Relaxed structures from a DFT study of Ge substituting for Al at the Σ3 (111)[1-10] symmetric tilt grain boundary in CsCl-type RhAl

They can include metastable forms and reference structures, such as a clean host or a free molecule. Learned potentials proposed many of the starting structures, and made any amorphous part.

A periodic cell (63 Al, 1 Ge and 64 Rh atoms), relaxed in r2SCAN:
128
Lattice="11.9142 0 0 0 11.9142 0 0 0 11.9142" pbc="T T T"
Rh 0.01 0.01 0.011
Rh 2.967 0.01 0.011
Rh 0.01 2.968 0.011
Rh 2.967 2.968 0.011
Rh 5.956 2.98 -0.001
Rh 8.935 2.98 -0.001
Rh 2.979 5.957 -0.001
Rh 5.956 5.957 0
Rh 8.935 5.957 0
Rh 11.912 5.957 -0.001
Rh 5.956 8.935 0
Rh 8.935 8.936 0
Rh 5.956 11.912 -0.001
Rh 8.935 11.912 -0.001
Ge 1.488 1.489 1.49
Al 4.502 1.489 1.49
Al 7.446 1.489 1.49
Al 10.389 1.489 1.49
Al 1.488 4.502 1.49
Al 4.468 4.469 1.49
Al 7.446 4.469 1.49
Al 10.423 4.469 1.49
Al 1.488 7.446 1.49
Al 4.469 7.446 1.49
Al 7.446 7.446 1.49
Al 10.422 7.446 1.49
Al 1.489 10.39 1.489
Al 4.468 10.424 1.49
Al 7.445 10.423 1.49
Al 10.423 10.424 1.49
Rh 0.01 0.01 2.968
Rh 2.967 0.01 2.968
Rh 0.01 2.968 2.969
Rh 2.967 2.968 2.968
Rh 5.956 2.98 2.981
Rh 8.935 2.98 2.981
Rh 2.979 5.957 2.981
Rh 5.956 5.957 2.979
Rh 8.935 5.957 2.979
Rh 11.912 5.957 2.981
Rh 2.979 8.936 2.981
Rh 5.956 8.936 2.979
Rh 8.935 8.936 2.979
Rh 11.912 8.936 2.981
Rh 5.956 11.912 2.981
Rh 8.935 11.912 2.981
Al 1.488 1.489 4.503
Al 4.468 1.489 4.47
Al 7.446 1.489 4.47
Al 10.423 1.489 4.47
Al 1.488 4.469 4.469
Al 4.466 4.466 4.467
Al 7.445 4.47 4.47
Al 10.425 4.466 4.467
Al 1.488 7.446 4.47
Al 4.469 7.446 4.47
Al 7.446 7.446 4.469
Al 10.422 7.446 4.47
Al 1.488 10.424 4.469
Al 4.466 10.426 4.467
Al 7.446 10.423 4.47
Al 10.425 10.426 4.467
Rh 5.956 0 5.957
Rh 8.935 0 5.958
Rh 2.979 2.98 5.957
Rh 5.956 2.979 5.958
Rh 8.935 2.979 5.958
Rh 11.912 2.98 5.957
Rh -0.001 5.957 5.958
Rh 2.978 5.957 5.957
Rh 5.956 5.957 5.958
Rh 8.935 5.957 5.958
Rh -0.001 8.936 5.958
Rh 2.978 8.936 5.957
Rh 5.956 8.935 5.958
Rh 8.935 8.935 5.958
Rh 2.979 11.912 5.957
Rh 11.912 11.912 5.957
Al 1.488 1.489 7.447
Al 4.468 1.489 7.447
Al 7.446 1.489 7.447
Al 10.423 1.489 7.447
Al 1.488 4.469 7.447
Al 4.469 4.47 7.447
Al 7.446 4.468 7.447
Al 10.422 4.47 7.447
Al 1.488 7.446 7.447
Al 4.468 7.446 7.447
Al 7.445 7.446 7.447
Al 10.424 7.446 7.447
Al 1.488 10.423 7.447
Al 4.469 10.423 7.447
Al 7.445 10.424 7.447
Al 10.422 10.423 7.447
Rh 5.956 -0.001 8.936
Rh 8.935 0 8.936
Rh 2.979 2.98 8.937
Rh 5.956 2.979 8.936
Rh 8.935 2.979 8.936
Rh 11.912 2.98 8.937
Rh 2.978 5.957 8.936
Rh 5.956 5.957 8.936
Rh 8.935 5.957 8.936
Rh 11.913 5.957 8.936
Rh -0.001 8.936 8.936
Rh 2.978 8.936 8.936
Rh 5.956 8.935 8.936
Rh 8.935 8.935 8.936
Rh 2.979 11.912 8.936
Rh 11.912 11.912 8.936
Al 1.488 1.489 10.391
Al 4.468 1.489 10.424
Al 7.446 1.489 10.424
Al 10.423 1.489 10.424
Al 1.488 4.469 10.424
Al 4.466 4.466 10.427
Al 7.445 4.47 10.424
Al 10.425 4.466 10.427
Al 1.488 7.446 10.424
Al 4.469 7.446 10.424
Al 7.445 7.446 10.425
Al 10.422 7.446 10.424
Al 1.488 10.423 10.424
Al 4.466 10.426 10.427
Al 7.446 10.423 10.424
Al 10.425 10.426 10.427
Rh 2.979 8.935 11.913
Rh 11.912 8.935 11.913

A periodic cell (55 Al, 1 Ge and 56 Rh atoms), relaxed in r2SCAN with the first 20 atoms held:
112
Lattice="8.4246 0 0 4.2123 7.2959 0 0 0 24.8671" pbc="T T T"
Rh 2.106 1.216 0
Rh 6.318 1.216 0
Rh 4.212 4.864 0
Rh 8.425 4.864 0
Al 0 0 1.223
Al 4.212 0 1.223
Al 2.106 3.648 1.223
Al 6.318 3.648 1.223
Rh 4.212 2.432 1.934
Rh 8.425 2.432 1.934
Rh 6.318 6.08 1.934
Rh 10.531 6.08 1.934
Rh 4.212 2.432 22.933
Rh 8.425 2.432 22.933
Rh 6.318 6.08 22.933
Rh 10.531 6.08 22.933
Al 0 0 23.644
Al 4.212 0 23.644
Al 2.106 3.648 23.644
Al 6.318 3.648 23.644
Al 2.106 1.215 2.708
Al 6.319 1.216 2.708
Al 4.212 4.864 2.708
Al 8.425 4.864 2.708
Rh 2.106 3.647 3.677
Rh 6.319 3.647 3.677
Rh 4.212 7.295 3.678
Rh 8.425 7.295 3.677
Al 4.212 2.43 4.477
Al 8.425 2.43 4.476
Al 6.318 6.078 4.476
Al 10.531 6.078 4.476
Rh 2.106 1.213 5.358
Rh 6.319 1.213 5.358
Rh 4.212 4.862 5.358
Rh 8.425 4.861 5.36
Al 2.107 3.644 6.213
Al 6.318 3.644 6.213
Al 4.212 7.292 6.219
Al 8.425 7.293 6.213
Rh 4.212 2.427 7.072
Rh 8.425 2.426 7.073
Rh 6.317 6.076 7.073
Rh 10.532 6.076 7.073
Al 2.106 1.21 7.945
Al 6.319 1.21 7.945
Al 4.212 4.859 7.945
Al 8.425 4.859 7.949
Rh 4.212 -0.001 8.754
Rh 2.11 3.64 8.754
Rh 6.314 3.64 8.754
Rh 4.212 7.29 8.775
Al 4.212 2.425 9.73
Al 8.425 2.449 9.7
Al 6.339 6.062 9.7
Al 10.51 6.062 9.7
Rh 2.088 1.199 10.49
Rh 6.336 1.199 10.49
Rh 4.213 4.877 10.49
Rh 8.425 4.857 10.5
Al 4.212 0 11.209
Al 2.112 3.638 11.209
Al 6.313 3.638 11.209
Ge 4.212 7.288 11.256
Rh 4.212 2.429 12.437
Rh 8.424 2.419 12.436
Rh 6.31 6.081 12.435
Rh 10.54 6.082 12.435
Al 2.11 3.639 13.66
Al 6.314 3.639 13.66
Al 4.212 7.289 13.675
Al 8.425 7.294 13.66
Rh 8.424 4.857 14.35
Rh 2.104 1.208 14.379
Rh 6.32 1.208 14.379
Rh 4.212 4.859 14.378
Al 4.212 2.425 15.15
Al 8.424 2.428 15.151
Al 6.321 6.072 15.151
Al 10.528 6.072 15.151
Rh 2.104 3.643 16.113
Rh 6.32 3.643 16.113
Rh 4.212 7.29 16.12
Rh 8.425 7.288 16.114
Al 2.106 1.211 16.92
Al 6.318 1.211 16.92
Al 4.212 4.858 16.92
Al 8.425 4.859 16.911
Rh 4.212 2.427 17.795
Rh 8.424 2.428 17.796
Rh 6.319 6.075 17.796
Rh 10.53 6.075 17.796
Al 2.106 3.644 18.653
Al 6.319 3.645 18.653
Al 4.212 7.292 18.655
Al 8.424 7.292 18.653
Rh 2.106 1.214 19.511
Rh 6.318 1.214 19.511
Rh 4.212 4.861 19.511
Rh 8.425 4.861 19.509
Al 4.212 2.43 20.39
Al 8.425 2.43 20.39
Al 6.319 6.078 20.39
Al 10.53 6.078 20.39
Rh 2.106 3.647 21.191
Rh 6.318 3.647 21.191
Rh 4.212 7.295 21.191
Rh 8.424 7.295 21.191
Al 2.106 1.216 22.158
Al 6.319 1.216 22.159
Al 4.212 4.863 22.158
Al 8.425 4.864 22.157

A periodic cell (55 Al, 1 Ge and 56 Rh atoms), relaxed in r2SCAN with the first 20 atoms held:
112
Lattice="8.4246 0 0 4.2123 7.2959 0 0 0 24.8671" pbc="T T T"
Rh 2.106 1.216 0
Rh 6.318 1.216 0
Rh 4.212 4.864 0
Rh 8.425 4.864 0
Al 0 0 1.223
Al 4.212 0 1.223
Al 2.106 3.648 1.223
Al 6.318 3.648 1.223
Rh 4.212 2.432 1.934
Rh 8.425 2.432 1.934
Rh 6.318 6.08 1.934
Rh 10.531 6.08 1.934
Rh 4.212 2.432 22.933
Rh 8.425 2.432 22.933
Rh 6.318 6.08 22.933
Rh 10.531 6.08 22.933
Al 0 0 23.644
Al 4.212 0 23.644
Al 2.106 3.648 23.644
Al 6.318 3.648 23.644
Al 2.106 1.216 2.705
Al 6.318 1.216 2.705
Al 4.212 4.863 2.705
Al 8.424 4.864 2.707
Rh 4.212 0 3.677
Rh 2.107 3.646 3.677
Rh 6.317 3.646 3.677
Rh 4.212 7.295 3.678
Al 4.212 2.43 4.48
Al 8.424 2.431 4.474
Al 6.319 6.078 4.474
Al 10.53 6.078 4.474
Rh 2.107 1.215 5.356
Rh 6.317 1.215 5.356
Rh 4.212 4.86 5.356
Rh 8.424 4.862 5.357
Al 2.106 3.645 6.212
Al 6.318 3.645 6.212
Al 4.212 7.293 6.21
Al 8.424 7.292 6.212
Rh 4.211 2.427 7.09
Rh 8.424 2.431 7.072
Rh 6.32 6.074 7.072
Rh 10.527 6.074 7.072
Al 2.085 1.2 7.927
Al 6.337 1.2 7.927
Al 4.211 4.882 7.928
Al 8.424 4.859 7.947
Rh 4.211 0.01 8.754
Rh 2.119 3.635 8.755
Rh 6.304 3.635 8.755
Rh 4.211 7.291 8.759
Al 8.424 2.422 9.722
Al 6.314 6.076 9.722
Al 10.534 6.076 9.722
Ge 4.212 2.427 9.761
Rh 2.127 1.222 10.471
Rh 6.296 1.222 10.471
Rh 4.211 4.834 10.472
Rh 8.424 4.858 10.471
Al 6.351 3.661 11.226
Al 10.496 3.661 11.226
Al 4.211 7.29 11.214
Al 8.423 7.251 11.226
Rh 4.211 2.431 12.449
Rh 8.423 2.427 12.432
Rh 6.316 6.079 12.432
Rh 10.531 6.079 12.432
Al 4.211 0.001 13.668
Al 2.111 3.638 13.669
Al 6.311 3.638 13.669
Al 4.211 7.29 13.664
Rh 2.103 1.209 14.378
Rh 6.319 1.208 14.378
Rh 4.211 4.86 14.378
Rh 8.423 4.858 14.37
Al 4.211 2.426 15.155
Al 8.423 2.427 15.151
Al 6.318 6.073 15.151
Al 10.528 6.073 15.151
Rh 2.104 3.643 16.119
Rh 6.318 3.643 16.119
Rh 4.211 7.291 16.119
Rh 8.423 7.29 16.119
Al 2.105 1.211 16.919
Al 6.318 1.211 16.919
Al 4.211 4.86 16.919
Al 8.424 4.859 16.917
Rh 4.211 2.428 17.798
Rh 8.424 2.428 17.798
Rh 6.318 6.075 17.798
Rh 10.53 6.075 17.798
Al 2.105 3.645 18.655
Al 6.318 3.645 18.655
Al 4.211 7.293 18.655
Al 8.424 7.292 18.655
Rh 2.106 1.214 19.512
Rh 6.318 1.214 19.512
Rh 4.212 4.862 19.512
Rh 8.424 4.862 19.511
Al 4.212 2.43 20.391
Al 8.424 2.43 20.391
Al 6.318 6.078 20.391
Al 10.53 6.078 20.391
Rh 2.106 3.647 21.191
Rh 6.318 3.647 21.191
Rh 4.212 7.295 21.191
Rh 8.424 7.295 21.191
Al 2.106 1.216 22.158
Al 6.318 1.216 22.159
Al 4.212 4.864 22.159
Al 8.425 4.864 22.158

A slab (55 Al, 1 Ge and 56 Rh atoms), relaxed in r2SCAN with the first 20 atoms held:
112
Lattice="8.4246 0 0 4.2123 7.2959 0 0 0 36.31" pbc="T T F"
Rh 4.208 2.438 16.63
Rh 8.42 2.438 16.63
Rh 6.314 6.086 16.63
Rh 10.526 6.086 16.63
Al 4.208 0.006 17.323
Al 8.421 0.006 17.323
Al 6.314 3.654 17.323
Al 10.527 3.654 17.323
Rh 2.102 1.222 18.542
Rh 6.314 1.222 18.542
Rh 4.208 4.87 18.542
Rh 8.42 4.87 18.542
Al 4.208 0.006 19.759
Al 8.421 0.006 19.759
Al 6.314 3.654 19.759
Al 10.527 3.654 19.759
Rh 4.208 2.438 20.448
Rh 8.42 2.438 20.448
Rh 6.314 6.086 20.448
Rh 10.526 6.086 20.448
Rh 4.209 2.439 6.501
Rh 8.421 2.439 6.501
Rh 6.315 6.087 6.501
Rh 10.528 6.087 6.501
Al 4.209 0.008 7.135
Al 8.421 0.008 7.135
Al 6.315 3.656 7.135
Al 10.528 3.656 7.135
Rh 2.103 1.223 8.092
Rh 6.315 1.223 8.092
Rh 4.209 4.871 8.092
Rh 8.421 4.871 8.092
Al 4.209 2.439 8.888
Al 8.421 2.439 8.888
Al 6.315 6.087 8.888
Al 10.527 6.087 8.888
Rh 4.209 0.007 9.8
Rh 8.421 0.007 9.8
Rh 6.315 3.655 9.8
Rh 10.527 3.655 9.8
Al 2.103 1.222 10.592
Al 6.315 1.222 10.592
Al 4.209 4.87 10.592
Al 8.421 4.87 10.592
Rh 4.209 2.439 11.5
Rh 8.421 2.439 11.5
Rh 6.315 6.087 11.5
Rh 10.527 6.087 11.5
Al 4.209 0.006 12.32
Al 8.421 0.006 12.32
Al 6.315 3.654 12.32
Al 10.527 3.654 12.32
Rh 2.102 1.222 13.199
Rh 6.315 1.222 13.199
Rh 4.208 4.87 13.199
Rh 8.421 4.87 13.199
Al 4.208 2.438 14.073
Al 8.421 2.438 14.073
Al 6.315 6.085 14.073
Al 10.527 6.085 14.073
Rh 4.208 0.006 14.877
Rh 8.42 0.006 14.877
Rh 6.314 3.654 14.877
Rh 10.527 3.654 14.877
Al 2.102 1.222 15.833
Al 6.314 1.222 15.833
Al 4.208 4.87 15.833
Al 8.42 4.87 15.833
Al 2.102 1.222 21.246
Al 6.314 1.222 21.246
Al 4.208 4.87 21.246
Al 8.42 4.87 21.246
Rh 4.208 0.006 22.202
Rh 8.42 0.005 22.205
Rh 6.313 3.653 22.203
Rh 10.527 3.653 22.203
Al 4.208 2.437 23.012
Al 8.42 2.437 23.01
Al 6.314 6.085 23.01
Al 10.526 6.085 23.01
Rh 2.102 1.221 23.88
Rh 6.314 1.221 23.88
Rh 4.208 4.869 23.88
Rh 8.42 4.869 23.876
Al 4.208 0.005 24.752
Al 8.42 0.005 24.758
Al 6.314 3.652 24.752
Al 10.527 3.652 24.752
Rh 4.208 2.436 25.589
Rh 8.42 2.441 25.586
Rh 6.318 6.081 25.587
Rh 10.522 6.081 25.587
Al 2.098 1.218 26.476
Al 6.318 1.218 26.476
Al 4.208 4.872 26.476
Al 8.42 4.868 26.475
Rh 4.208 0.012 27.265
Rh 8.42 0.005 27.268
Rh 2.107 3.649 27.265
Rh 6.309 3.649 27.265
Al 4.208 2.437 28.337
Al 8.42 2.436 28.298
Al 6.313 6.085 28.297
Al 10.527 6.085 28.297
Rh 2.089 1.214 28.965
Rh 6.327 1.214 28.965
Rh 4.208 4.883 28.964
Rh 8.42 4.87 28.964
Al 4.208 0.01 29.809
Al 2.107 3.649 29.809
Al 6.309 3.649 29.809
Ge 8.42 0.002 29.892

A slab (55 Al, 1 Ge and 56 Rh atoms), relaxed in r2SCAN with the first 20 atoms held:
112
Lattice="8.4246 0 0 4.2123 7.2959 0 0 0 36.31" pbc="T T F"
Rh 4.208 2.438 16.63
Rh 8.42 2.438 16.63
Rh 6.314 6.086 16.63
Rh 10.526 6.086 16.63
Al 4.208 0.006 17.323
Al 8.421 0.006 17.323
Al 6.314 3.654 17.323
Al 10.527 3.654 17.323
Rh 2.102 1.222 18.542
Rh 6.314 1.222 18.542
Rh 4.208 4.87 18.542
Rh 8.42 4.87 18.542
Al 4.208 0.006 19.759
Al 8.421 0.006 19.759
Al 6.314 3.654 19.759
Al 10.527 3.654 19.759
Rh 4.208 2.438 20.448
Rh 8.42 2.438 20.448
Rh 6.314 6.086 20.448
Rh 10.526 6.086 20.448
Rh 4.208 2.439 6.5
Rh 8.421 2.416 6.522
Rh 6.293 6.1 6.522
Rh 10.548 6.1 6.522
Ge 8.421 0.009 6.993
Al 4.209 0.009 7.136
Al 6.313 3.656 7.135
Al 10.528 3.656 7.136
Rh 2.094 1.218 8.095
Rh 6.323 1.218 8.095
Rh 4.208 4.88 8.094
Rh 8.421 4.872 8.083
Al 4.208 2.44 8.884
Al 8.421 2.454 8.909
Al 6.328 6.079 8.909
Al 10.513 6.079 8.909
Rh 4.208 0.011 9.801
Rh 8.421 0.007 9.772
Rh 6.311 3.653 9.801
Rh 10.53 3.653 9.801
Al 2.099 1.22 10.592
Al 6.317 1.22 10.592
Al 4.208 4.874 10.592
Al 8.421 4.87 10.593
Rh 4.208 2.439 11.501
Rh 8.421 2.439 11.501
Rh 6.315 6.086 11.501
Rh 10.526 6.086 11.501
Al 4.208 0.007 12.322
Al 8.42 0.006 12.308
Al 6.313 3.653 12.322
Al 10.528 3.653 12.322
Rh 2.101 1.221 13.198
Rh 6.315 1.221 13.198
Rh 4.208 4.871 13.198
Rh 8.42 4.87 13.199
Al 4.208 2.437 14.074
Al 8.42 2.437 14.075
Al 6.314 6.086 14.075
Al 10.527 6.086 14.075
Rh 4.208 0.006 14.877
Rh 8.42 0.005 14.875
Rh 6.314 3.654 14.877
Rh 10.527 3.653 14.877
Al 2.102 1.222 15.834
Al 6.314 1.222 15.834
Al 4.208 4.87 15.835
Al 8.42 4.87 15.834
Al 2.102 1.222 21.247
Al 6.314 1.222 21.247
Al 4.208 4.87 21.247
Al 8.42 4.87 21.247
Rh 4.208 0.006 22.202
Rh 8.42 0.006 22.202
Rh 6.314 3.654 22.202
Rh 10.526 3.654 22.202
Al 4.208 2.438 23.013
Al 8.42 2.438 23.013
Al 6.314 6.086 23.013
Al 10.526 6.086 23.013
Rh 2.102 1.222 23.878
Rh 6.314 1.222 23.878
Rh 4.208 4.87 23.878
Rh 8.42 4.87 23.878
Al 4.208 0.006 24.754
Al 8.42 0.006 24.754
Al 6.314 3.654 24.754
Al 10.526 3.654 24.754
Rh 4.208 2.438 25.588
Rh 8.42 2.439 25.588
Rh 6.314 6.087 25.588
Rh 10.526 6.087 25.588
Al 2.102 1.223 26.476
Al 6.314 1.223 26.476
Al 4.208 4.871 26.476
Al 8.42 4.871 26.476
Rh 4.208 0.008 27.26
Rh 8.42 0.008 27.26
Rh 6.314 3.655 27.26
Rh 10.526 3.656 27.26
Al 4.208 2.44 28.317
Al 8.42 2.44 28.317
Al 6.314 6.088 28.317
Al 10.526 6.088 28.317
Rh 2.102 1.224 28.96
Rh 6.314 1.224 28.96
Rh 4.208 4.872 28.96
Rh 8.42 4.872 28.96
Al 4.208 0.007 29.819
Al 8.42 0.007 29.819
Al 6.314 3.655 29.819
Al 10.526 3.655 29.819

A slab (55 Al, 1 Ge and 56 Rh atoms), relaxed in r2SCAN with the first 20 atoms held:
112
Lattice="8.4246 0 0 4.2123 7.2959 0 0 0 36.31" pbc="T T F"
Rh 4.208 2.438 16.63
Rh 8.42 2.438 16.63
Rh 6.314 6.086 16.63
Rh 10.526 6.086 16.63
Al 4.208 0.006 17.323
Al 8.421 0.006 17.323
Al 6.314 3.654 17.323
Al 10.527 3.654 17.323
Rh 2.102 1.222 18.542
Rh 6.314 1.222 18.542
Rh 4.208 4.87 18.542
Rh 8.42 4.87 18.542
Al 4.208 0.006 19.759
Al 8.421 0.006 19.759
Al 6.314 3.654 19.759
Al 10.527 3.654 19.759
Rh 4.208 2.438 20.448
Rh 8.42 2.438 20.448
Rh 6.314 6.086 20.448
Rh 10.526 6.086 20.448
Ge 4.208 4.865 5.636
Rh 8.42 2.433 6.486
Rh 4.207 2.539 6.461
Rh 6.222 6.03 6.461
Rh 10.618 6.03 6.461
Al 4.208 0.002 7.074
Al 8.42 0.069 7.135
Al 6.372 3.617 7.135
Al 10.468 3.617 7.135
Rh 2.139 1.198 8.061
Rh 6.276 1.198 8.061
Rh 8.42 4.909 8.061
Rh 4.208 4.865 8.15
Al 4.208 2.423 8.898
Al 8.42 2.435 8.87
Al 6.324 6.089 8.896
Al 10.516 6.089 8.896
Rh 4.208 0.004 9.802
Rh 6.308 3.655 9.788
Rh 10.532 3.655 9.788
Rh 12.632 7.292 9.786
Al 2.102 1.22 10.58
Al 6.314 1.22 10.58
Al 8.42 4.867 10.581
Al 4.208 4.867 10.658
Rh 4.208 2.434 11.5
Rh 8.42 2.435 11.481
Rh 6.316 6.086 11.5
Rh 10.524 6.086 11.5
Al 4.208 0.004 12.32
Al 8.42 0.008 12.32
Al 6.317 3.65 12.32
Al 10.523 3.65 12.32
Rh 2.099 1.222 13.195
Rh 6.316 1.222 13.195
Rh 4.208 4.869 13.212
Rh 8.42 4.866 13.194
Al 4.208 2.436 14.076
Al 8.42 2.437 14.073
Al 6.315 6.085 14.076
Al 10.525 6.085 14.076
Rh 4.208 0.005 14.875
Rh 8.42 0.006 14.877
Rh 6.314 3.652 14.877
Rh 10.526 3.652 14.877
Al 2.101 1.222 15.835
Al 6.315 1.222 15.835
Al 4.208 4.87 15.843
Al 8.42 4.868 15.835
Al 2.1 1.221 21.244
Al 6.315 1.221 21.244
Al 4.208 4.871 21.245
Al 8.42 4.87 21.248
Rh 4.208 0.007 22.201
Rh 8.42 0.005 22.209
Rh 6.312 3.651 22.201
Rh 10.528 3.651 22.201
Al 4.208 2.437 23.014
Al 8.42 2.435 23.009
Al 6.312 6.086 23.008
Al 10.528 6.086 23.008
Rh 2.098 1.219 23.878
Rh 6.318 1.219 23.878
Rh 4.208 4.873 23.877
Rh 8.42 4.869 23.877
Al 4.208 0.006 24.743
Al 6.312 3.651 24.744
Al 10.528 3.651 24.744
Al 8.42 0.004 24.802
Rh 4.208 2.437 25.598
Rh 8.42 2.446 25.587
Rh 6.321 6.08 25.587
Rh 10.519 6.08 25.587
Al 2.096 1.216 26.468
Al 6.32 1.216 26.468
Al 4.208 4.875 26.469
Al 8.42 4.869 26.486
Rh 8.42 0.004 27.323
Rh 6.329 3.66 27.257
Rh 10.512 3.66 27.256
Rh 8.42 7.284 27.254
Al 4.208 2.436 28.292
Al 8.42 2.395 28.269
Al 6.278 6.104 28.267
Al 10.563 6.104 28.267
Rh 2.139 1.243 28.933
Rh 6.276 1.242 28.932
Rh 4.208 4.823 28.935
Rh 8.42 4.87 29.007
Al 4.208 0.002 29.754
Al 6.319 3.652 29.758
Al 10.521 3.652 29.758

A slab (56 Al and 56 Rh atoms), relaxed in r2SCAN with the first 20 atoms held:
112
Lattice="8.4246 0 0 4.2123 7.2959 0 0 0 36.31" pbc="T T F"
Rh 4.208 2.438 16.63
Rh 8.42 2.438 16.63
Rh 6.314 6.086 16.63
Rh 10.526 6.086 16.63
Al 4.208 0.006 17.323
Al 8.421 0.006 17.323
Al 6.314 3.654 17.323
Al 10.527 3.654 17.323
Rh 2.102 1.222 18.542
Rh 6.314 1.222 18.542
Rh 4.208 4.87 18.542
Rh 8.42 4.87 18.542
Al 4.208 0.006 19.759
Al 8.421 0.006 19.759
Al 6.314 3.654 19.759
Al 10.527 3.654 19.759
Rh 4.208 2.438 20.448
Rh 8.42 2.438 20.448
Rh 6.314 6.086 20.448
Rh 10.526 6.086 20.448
Al 4.208 4.868 5.702
Rh 8.42 2.436 6.486
Rh 4.208 2.52 6.462
Rh 6.243 6.042 6.463
Rh 10.598 6.042 6.463
Al 4.208 0.004 7.102
Al 8.42 0.056 7.122
Al 6.359 3.625 7.123
Al 10.481 3.625 7.123
Rh 2.129 1.204 8.062
Rh 6.287 1.204 8.062
Rh 8.42 4.899 8.063
Rh 4.208 4.867 8.168
Al 4.208 2.425 8.898
Al 8.42 2.436 8.872
Al 6.323 6.089 8.899
Al 10.517 6.089 8.899
Rh 4.208 0.004 9.802
Rh 8.42 0 9.787
Rh 6.31 3.655 9.788
Rh 10.53 3.655 9.788
Al 2.1 1.221 10.58
Al 6.315 1.221 10.58
Al 8.42 4.867 10.581
Al 4.208 4.868 10.657
Rh 4.208 2.434 11.503
Rh 8.42 2.437 11.486
Rh 6.316 6.087 11.503
Rh 10.524 6.087 11.503
Al 4.208 0.004 12.321
Al 8.42 0.008 12.319
Al 6.317 3.651 12.319
Al 10.523 3.651 12.319
Rh 2.1 1.222 13.197
Rh 6.316 1.222 13.197
Rh 4.208 4.869 13.213
Rh 8.42 4.867 13.196
Al 4.208 2.436 14.077
Al 8.42 2.437 14.072
Al 6.315 6.086 14.077
Al 10.525 6.086 14.077
Rh 4.208 0.005 14.876
Rh 8.42 0.006 14.877
Rh 6.314 3.653 14.877
Rh 10.526 3.653 14.877
Al 2.101 1.222 15.835
Al 6.315 1.222 15.835
Al 4.208 4.87 15.843
Al 8.42 4.869 15.836
Al 2.1 1.221 21.244
Al 6.315 1.221 21.244
Al 4.208 4.871 21.244
Al 8.42 4.87 21.247
Rh 4.208 0.007 22.2
Rh 8.42 0.005 22.209
Rh 6.312 3.652 22.201
Rh 10.528 3.652 22.201
Al 4.208 2.437 23.013
Al 8.42 2.435 23.009
Al 6.312 6.086 23.008
Al 10.528 6.086 23.008
Rh 2.098 1.219 23.877
Rh 6.318 1.219 23.877
Rh 4.208 4.873 23.877
Rh 8.42 4.869 23.876
Al 4.208 0.006 24.743
Al 6.312 3.652 24.744
Al 10.528 3.652 24.744
Al 8.42 0.004 24.802
Rh 4.208 2.437 25.596
Rh 8.42 2.446 25.586
Rh 6.321 6.08 25.587
Rh 10.519 6.08 25.587
Al 2.096 1.216 26.467
Al 6.32 1.216 26.467
Al 4.208 4.875 26.468
Al 8.42 4.869 26.485
Rh 8.42 0.005 27.322
Rh 6.328 3.66 27.256
Rh 10.512 3.66 27.256
Rh 8.42 7.285 27.253
Al 4.208 2.436 28.289
Al 8.42 2.395 28.269
Al 6.277 6.105 28.268
Al 10.563 6.105 28.268
Rh 2.14 1.243 28.931
Rh 6.276 1.243 28.931
Rh 4.208 4.823 28.933
Rh 8.42 4.87 29.005
Al 4.208 0 29.753
Al 6.321 3.653 29.757
Al 10.52 3.653 29.757
